DFT results

AgAuCr2Se4 [P-6m2]
functional: r²SCAN
number of electrons in occupied 4d states per Ag atom: 9.8
barycentre of the filled part of the Ag 4d band referenced to the valence band edge E_v: -4.13 eV
number of electrons in occupied 5d states per Au atom: 9.6
barycentre of the filled part of the Au 5d band referenced to the valence band edge E_v: -3.20 eV
number of electrons in occupied 3d states per Cr atom: 4.7
barycentre of the filled part of the Cr 3d band referenced to the valence band edge E_v: -2.43 eV

Ca3PtAu3 [C2/m]
functional: r²SCAN
number of electrons in occupied 5d states per Pt atom: 9.4
Pt 5d-band center vs. E_F (occupied states): -2.64 eV
number of electrons in occupied 5d states per Au atom: 9.8
Au 5d-band center vs. E_F (occupied states): -4.71 eV

C24H20Mn3N10O10 [P-1]
functional: r2SCAN+rVV10
number of electrons in occupied 3d states per Mn atom: 5.2
barycentre of the filled part of the Mn 3d band referenced to the valence band edge E_v: -1.91 eV
number of electrons in occupied 2p states per C atom: 2.4
barycentre of the filled part of the C 2p band referenced to the valence band edge E_v: -6.22 eV
number of electrons in occupied 2p states per O atom: 4.8
barycentre of the filled part of the O 2p band referenced to the valence band edge E_v: -5.09 eV

TlFeTiS3 [P-1]
functional: r²SCAN
number of electrons in occupied 6s states per Tl atom: 1.9
barycentre of the filled part of the Tl 6s band referenced to the valence band edge E_v: -5.18 eV
number of electrons in occupied 6p states per Tl atom: 0.9
number of electrons in occupied 3d states per Fe atom: 6.5
barycentre of the filled part of the Fe 3d band referenced to the valence band edge E_v: -2.96 eV
number of electrons in occupied 3d states per Ti atom: 2.7

Cs2TaF7 [C2/c]
functional: r²SCAN
number of electrons in occupied 5p states per Cs atom: 6.0
barycentre of the filled part of the Cs 5p band referenced to the valence band edge E_v: -4.49 eV
number of electrons in occupied 5d states per Ta atom: 2.0
barycentre of the filled part of the Ta 5d band referenced to the valence band edge E_v: -3.34 eV
number of electrons in occupied 2p states per F atom: 5.6
barycentre of the filled part of the F 2p band referenced to the valence band edge E_v: -1.69 eV

KTiVBr6 [C2/c]
functional: r2SCAN+U+rVV10
number of electrons in occupied 3p states per K atom: 6.0
barycentre of the filled part of the K 3p band referenced to the valence band edge E_v: -13.35 eV
number of electrons in occupied 3d states per Ti atom: 2.4
barycentre of the filled part of the Ti 3d band referenced to the valence band edge E_v: -2.55 eV
number of electrons in occupied 3d states per V atom: 3.7
barycentre of the filled part of the V 3d band referenced to the valence band edge E_v: -0.79 eV

C28H22Cl2CuN6O2S2 [P-1]
functional: r2SCAN+rVV10
number of electrons in occupied 3p states per Cl atom: 5.6
barycentre of the filled part of the Cl 3p band referenced to the valence band edge E_v: -1.54 eV

SmPdHg [P-62m]
functional: r²SCAN
number of electrons in occupied 5d states per Sm atom: 2.3
Sm 5d-band center vs. E_F (occupied states): -2.35 eV
number of electrons in occupied 4d states per Pd atom: 9.4
Pd 4d-band center vs. E_F (occupied states): -3.15 eV
number of electrons in occupied 5d states per Hg atom: 9.9
Hg 5d-band center vs. E_F (occupied states): -7.75 eV

RbKSb2S4 [C2]
functional: r2SCAN+rVV10
number of electrons in occupied 4p states per Rb atom: 6.0
barycentre of the filled part of the Rb 4p band referenced to the valence band edge E_v: -10.20 eV
number of electrons in occupied 3p states per K atom: 6.0
barycentre of the filled part of the K 3p band referenced to the valence band edge E_v: -13.29 eV
number of electrons in occupied 5s states per Sb atom: 1.8
barycentre of the filled part of the Sb 5s band referenced to the valence band edge E_v: -8.31 eV

Bi2SbSe4 [C2/m]
functional: r2SCAN+rVV10
number of electrons in occupied 4p states per Se atom: 4.5
Se 4p-band center vs. E_F (occupied states): -3.49 eV

Tl2UTe2O8 [P-1]
functional: r²SCAN
number of electrons in occupied 2p states per O atom: 4.7
barycentre of the filled part of the O 2p band referenced to the valence band edge E_v: -2.57 eV

SrAgAuZn2 [Imm2]
functional: r²SCAN
number of electrons in occupied 4d states per Ag atom: 9.9
Ag 4d-band center vs. E_F (occupied states): -4.99 eV
number of electrons in occupied 5d states per Au atom: 9.8
Au 5d-band center vs. E_F (occupied states): -4.74 eV
number of electrons in occupied 3d states per Zn atom: 10
Zn 3d-band center vs. E_F (occupied states): -7.47 eV

HoCuSb2 [P4/nmm]
functional: r²SCAN
number of electrons in occupied 5d states per Ho atom: 2.3
Ho 5d-band center vs. E_F (occupied states): -2.97 eV
number of electrons in occupied 3d states per Cu atom: 9.8
Cu 3d-band center vs. E_F (occupied states): -3.25 eV
number of electrons in occupied 5s states per Sb atom: 1.6
Sb 5s-band center vs. E_F (occupied states): -9.73 eV

ZrPd6Al5 [Cmmm]
functional: r²SCAN
number of electrons in occupied 4d states per Zr atom: 2.9
Zr 4d-band center vs. E_F (occupied states): -3.23 eV
number of electrons in occupied 4d states per Pd atom: 9.3
Pd 4d-band center vs. E_F (occupied states): -4.07 eV
number of electrons in occupied 3p states per Al atom: 2.2
Al 3p-band center vs. E_F (occupied states): -4.01 eV

LiUI6 [P-31m]
functional: r2SCAN+rVV10
number of electrons in occupied 6d states per U atom: 2.7
number of electrons in occupied 5f states per U atom: 2.9
barycentre of the filled part of the U 5f band referenced to the valence band edge E_v: -0.82 eV
number of electrons in occupied 5p states per I atom: 5.1
barycentre of the filled part of the I 5p band referenced to the valence band edge E_v: -1.56 eV

SnVF4 [Cmmm]
functional: r2SCAN+U
number of electrons in occupied 2p states per F atom: 5.6
barycentre of the filled part of the F 2p band referenced to the valence band edge E_v: -6.33 eV

Sc5Si2As [I4/mcm]
functional: r²SCAN
number of electrons in occupied 4p states per As atom: 4.1
As 4p-band center vs. E_F (occupied states): -3.55 eV

La2AgSn2 [P4/mbm]
functional: r²SCAN
number of electrons in occupied 5s states per Sn atom: 1.4
Sn 5s-band center vs. E_F (occupied states): -7.27 eV
number of electrons in occupied 5p states per Sn atom: 2.9
Sn 5p-band center vs. E_F (occupied states): -2.02 eV

Ba2CrNbO6 [P63/mmc]
functional: r2SCAN+U
number of electrons in occupied 5p states per Ba atom: 5.9
barycentre of the filled part of the Ba 5p band referenced to the valence band edge E_v: -11.24 eV
number of electrons in occupied 3d states per Cr atom: 4.1
barycentre of the filled part of the Cr 3d band referenced to the valence band edge E_v: -2.05 eV
number of electrons in occupied 4d states per Nb atom: 2.6
barycentre of the filled part of the Nb 4d band referenced to the valence band edge E_v: -4.54 eV

NiFe3Cr2(PO4)6 [P1]
functional: r2SCAN+U
number of electrons in occupied 3d states per Ni atom: 8.0
barycentre of the filled part of the Ni 3d band referenced to the valence band edge E_v: -3.34 eV
number of electrons in occupied 3d states per Fe atom: 5.6
barycentre of the filled part of the Fe 3d band referenced to the valence band edge E_v: -5.62 eV
number of electrons in occupied 3d states per Cr atom: 4.0
barycentre of the filled part of the Cr 3d band referenced to the valence band edge E_v: -2.45 eV

LiPtCd2 [Fm-3m]
functional: r²SCAN
number of electrons in occupied 5d states per Pt atom: 9.4
Pt 5d-band center vs. E_F (occupied states): -2.94 eV
number of electrons in occupied 4d states per Cd atom: 10
Cd 4d-band center vs. E_F (occupied states): -9.04 eV

LiLaGeO4 [Pbcn]
functional: r²SCAN
number of electrons in occupied 5d states per La atom: 1.1
barycentre of the filled part of the La 5d band referenced to the valence band edge E_v: -2.34 eV
number of electrons in occupied 4f states per La atom: 0.2
barycentre of the filled part of the La 4f band referenced to the valence band edge E_v: -1.43 eV
number of electrons in occupied 4s states per Ge atom: 0.6
barycentre of the filled part of the Ge 4s band referenced to the valence band edge E_v: -6.20 eV

CaPdPtIn5 [Imm2]
functional: r²SCAN
number of electrons in occupied 5p states per In atom: 2.1
In 5p-band center vs. E_F (occupied states): -3.40 eV

UTeS [Pnma]
functional: r²SCAN
number of electrons in occupied 6d states per U atom: 2.4
number of electrons in occupied 5f states per U atom: 2.9
U 5f-band center vs. E_F (occupied states): -1.15 eV
number of electrons in occupied 5s states per Te atom: 1.6
Te 5s-band center vs. E_F (occupied states): -11.17 eV
number of electrons in occupied 5p states per Te atom: 4.2

C31H32BrN3O3 [P1]
functional: r2SCAN+rVV10
number of electrons in occupied 2p states per C atom: 2.8
barycentre of the filled part of the C 2p band referenced to the valence band edge E_v: -4.98 eV
number of electrons in occupied 1s states per H atom: 0.7
barycentre of the filled part of the H 1s band referenced to the valence band edge E_v: -5.55 eV
number of electrons in occupied 2p states per O atom: 4.4
barycentre of the filled part of the O 2p band referenced to the valence band edge E_v: -3.74 eV

UPdSb [P63/mmc]
functional: r²SCAN
number of electrons in occupied 6d states per U atom: 2.4
U 6d-band center vs. E_F (occupied states): -2.99 eV
number of electrons in occupied 5f states per U atom: 3.1
U 5f-band center vs. E_F (occupied states): -0.63 eV
number of electrons in occupied 4d states per Pd atom: 9.3
Pd 4d-band center vs. E_F (occupied states): -3.40 eV

ScMoGe [Pnma]
functional: r²SCAN
number of electrons in occupied 4p states per Ge atom: 3.1
Ge 4p-band center vs. E_F (occupied states): -2.92 eV

CeAc2NiO6 [C2/m]
functional: r2SCAN+U
number of electrons in occupied 5d states per Ce atom: 1.4
barycentre of the filled part of the Ce 5d band referenced to the valence band edge E_v: -3.21 eV
number of electrons in occupied 4f states per Ce atom: 0.9
barycentre of the filled part of the Ce 4f band referenced to the valence band edge E_v: -1.72 eV
number of electrons in occupied 3d states per Ni atom: 8.2
barycentre of the filled part of the Ni 3d band referenced to the valence band edge E_v: -2.73 eV

Hf2NbSn [P4/mmm]
functional: r²SCAN
number of electrons in occupied 5d states per Hf atom: 3.0
Hf 5d-band center vs. E_F (occupied states): -1.69 eV
number of electrons in occupied 4d states per Nb atom: 4.4
Nb 4d-band center vs. E_F (occupied states): -1.30 eV
number of electrons in occupied 5s states per Sn atom: 1.3
Sn 5s-band center vs. E_F (occupied states): -8.07 eV

Cu2InGaTe2Se2 [C2]
functional: r2SCAN+rVV10
number of electrons in occupied 3d states per Cu atom: 9.8
barycentre of the filled part of the Cu 3d band referenced to the valence band edge E_v: -2.13 eV
number of electrons in occupied 5s states per In atom: 1.1
barycentre of the filled part of the In 5s band referenced to the valence band edge E_v: -6.56 eV
number of electrons in occupied 5p states per In atom: 1.6
number of electrons in occupied 4s states per Ga atom: 1.1

UPu2S5 [Pnma]
functional: r²SCAN
number of electrons in occupied 6d states per U atom: 2.4
number of electrons in occupied 5f states per U atom: 2.8
U 5f-band center vs. E_F (occupied states): -1.32 eV
number of electrons in occupied 6d states per Pu atom: 2.0
number of electrons in occupied 5f states per Pu atom: 5.3
Pu 5f-band center vs. E_F (occupied states): -1.22 eV

K3Sc(IO3)6 [P-1]
functional: r²SCAN
number of electrons in occupied 3p states per K atom: 6.0
barycentre of the filled part of the K 3p band referenced to the valence band edge E_v: -10.96 eV
number of electrons in occupied 3d states per Sc atom: 1.1
barycentre of the filled part of the Sc 3d band referenced to the valence band edge E_v: -3.04 eV
number of electrons in occupied 5p states per I atom: 2.2
barycentre of the filled part of the I 5p band referenced to the valence band edge E_v: -4.97 eV